At the r2SCAN meta-GGA level, ZnO (I4cm) shows a density of states effective mass for electrons of 0.23 m_0, an electron effective density of states (Nc) at room temperature of 2.8e+18 cm⁻³, an effective hole mass of 1.4 m_0, a hole density-of-states effective mass of 1.7 m_0, an effective density of states in the valence band at room temperature of 5.7e+19 cm⁻³ and an energy separation ΔE to the next valence band of 0.01 eV. In the lab, ZnO (wurtzite, P63mc) shows a hole mass of 0.59 m_e (single value).

According to r2SCAN+rVV10, ordered BaTe0.2Se0.8 (Immm, #71) has a density of states effective mass for electrons of 0.98 m_0, an electron effective density of states (Nc) at room temperature of 2.4e+19 cm⁻³, a splitting between the lowest and second-lowest conduction bands of 0.06 eV, an effective hole mass of 0.83 m_0, a hole density-of-states effective mass of 1.4 m_0 and an effective density of states in the valence band at room temperature of 4.3e+19 cm⁻³.

At the r2SCAN+rVV10 level, Mo1 Se1 Te1 (P-3m1, #164) shows a density of states effective mass for electrons of 2.1 m_0, an electron effective density of states (Nc) at room temperature of 7.6e+19 cm⁻³, a splitting between the lowest and second-lowest conduction bands of 0.47 eV, an effective hole mass of 1.2 m_0, a hole density-of-states effective mass of 1.8 m_0 and an effective density of states in the valence band at room temperature of 5.9e+19 cm⁻³.

At the r2SCAN meta-GGA level, half-Heusler TbPtSb shows a density of states effective mass for electrons of 0.063 m_0, an electron effective density of states (Nc) at room temperature of 4e+17 cm⁻³, a splitting between the lowest and second-lowest conduction bands of 1.12 eV, an effective hole mass of 0.24 m_0, a hole density-of-states effective mass of 0.79 m_0 and an effective density of states in the valence band at room temperature of 1.8e+19 cm⁻³.

At the r2SCAN+rVV10 level, Ag5AsSe4 (P1) shows a density of states effective mass for electrons of 0.65 m_0, an electron effective density of states (Nc) at room temperature of 1.3e+19 cm⁻³, a splitting between the lowest and second-lowest conduction bands of 0.53 eV, an effective hole mass of 0.95 m_0, a hole density-of-states effective mass of 1.8 m_0 and an effective density of states in the valence band at room temperature of 6e+19 cm⁻³.

According to r2SCAN+rVV10, Cl6 Li2 Pb1 Sr1 (R3, #146) has a density of states effective mass for electrons of 0.86 m_0, an electron effective density of states (Nc) at room temperature of 2e+19 cm⁻³, a splitting between the lowest and second-lowest conduction bands of 1.27 eV, an effective hole mass of 4.4 m_0, a hole density-of-states effective mass of 14 m_0 and an effective density of states in the valence band at room temperature of 1.2e+21 cm⁻³.

At the r2SCAN meta-GGA level, caesium hexafluoroplatinate(IV) (P-3m1, #164) shows a density of states effective mass for electrons of 11 m_0, an electron effective density of states (Nc) at room temperature of 8.9e+20 cm⁻³, a splitting between the lowest and second-lowest conduction bands of 0.00 eV, an effective hole mass of 19 m_0, a hole density-of-states effective mass of 27 m_0 and an effective density of states in the valence band at room temperature of 3.5e+21 cm⁻³.

According to r2SCAN+U, Br8 Ce2 Li1 Tl1 (P2/m, #10) has a density of states effective mass for electrons of 22 m_0, an electron effective density of states (Nc) at room temperature of 2.6e+21 cm⁻³, a spacing of the two lowest conduction bands in the spin channel of the CBM of 0.02 eV, a hole density-of-states effective mass of 30 m_0, an effective density of states in the valence band at room temperature of 4.1e+21 cm⁻³ and an energy offset ΔE to the next same-spin valence band of 0.27 eV.

At the r2SCAN+rVV10 level, SrIn2Se2S2 (Cccm) shows a density of states effective mass for electrons of 0.30 m_0, an electron effective density of states (Nc) at room temperature of 4.1e+18 cm⁻³, a splitting between the lowest and second-lowest conduction bands of 0.76 eV, an effective hole mass of 0.93 m_0, a hole density-of-states effective mass of 1.8 m_0 and an effective density of states in the valence band at room temperature of 6.2e+19 cm⁻³.

At the r2SCAN meta-GGA level, RbSrH2F (P4/mmm) shows a density of states effective mass for electrons of 0.51 m_0, an electron effective density of states (Nc) at room temperature of 9.3e+18 cm⁻³, a splitting between the lowest and second-lowest conduction bands of 2.13 eV, an effective hole mass of 1.4 m_0, a hole density-of-states effective mass of 2.6 m_0 and an effective density of states in the valence band at room temperature of 1e+20 cm⁻³.

According to r2SCAN+rVV10, bromine mononitrate (P212121, #19) has a density of states effective mass for electrons of 3.4 m_0, an electron effective density of states (Nc) at room temperature of 1.5e+20 cm⁻³, a splitting between the lowest and second-lowest conduction bands of 0.06 eV, an effective hole mass of 2.1 m_0, a hole density-of-states effective mass of 2.5 m_0 and an effective density of states in the valence band at room temperature of 9.8e+19 cm⁻³.

According to r2SCAN+U+rVV10, MnC4H4O4·4H2O (P-1) has a density of states effective mass for electrons of 2.0 m_0, an electron effective density of states (Nc) at room temperature of 6.9e+19 cm⁻³, a spacing of the two lowest conduction bands in the spin channel of the CBM of 0.43 eV, a separation between E_c↑ and E_c↓ of 0.08 eV, an effective hole mass of 9.2 m_0 and a hole density-of-states effective mass of 5.7 m_0.

At the r2SCAN+rVV10 level, Au3 Fr1 S2 (P-3m1, #164) shows a density of states effective mass for electrons of 0.75 m_0, an electron effective density of states (Nc) at room temperature of 1.6e+19 cm⁻³, a splitting between the lowest and second-lowest conduction bands of 0.96 eV, an effective hole mass of 0.66 m_0, a hole density-of-states effective mass of 1.2 m_0 and an effective density of states in the valence band at room temperature of 3.3e+19 cm⁻³.

At the r2SCAN meta-GGA level, Hf1 Mn1 S6 Sc2 (R3, #146) shows a density of states effective mass for electrons of 6.1 m_0, an electron effective density of states (Nc) at room temperature of 3.8e+20 cm⁻³, a spacing of the two lowest conduction bands in the spin channel of the CBM of 0.02 eV, an effective hole mass of 3.3 m_0, a hole density-of-states effective mass of 4.7 m_0 and an effective density of states in the valence band at room temperature of 2.6e+20 cm⁻³.

According to r2SCAN+rVV10, MgHgCd2S4 (I-42m) has a density of states effective mass for electrons of 0.18 m_0, an electron effective density of states (Nc) at room temperature of 2e+18 cm⁻³, a splitting between the lowest and second-lowest conduction bands of 2.22 eV, an effective hole mass of 1.0 m_0, a hole density-of-states effective mass of 1.8 m_0 and an effective density of states in the valence band at room temperature of 6.2e+19 cm⁻³.

At the r2SCAN+rVV10 level, Ac1 Ce1 Cs2 Se4 (P2/m, #10) shows a density of states effective mass for electrons of 17 m_0, an electron effective density of states (Nc) at room temperature of 1.7e+21 cm⁻³, a spacing of the two lowest conduction bands in the spin channel of the CBM of 0.00 eV, a hole density-of-states effective mass of 25 m_0, an effective density of states in the valence band at room temperature of 3.1e+21 cm⁻³ and an energy offset ΔE to the next same-spin valence band of 1.48 eV.